First-principles data

[MACE-MPA-0+D3(BJ) (machine-learned potential)] ordered Ba0.5Sr0.5Hf0.5Zr0.5O3 [#129] (remark: doubtful: the cell and its end members may not have kept one structure): enthalpy of mixing ΔH_mix from the P4/mmm end members BaSrHf2O6 and BaSrZr2O6 = 0.509 meV atom⁻¹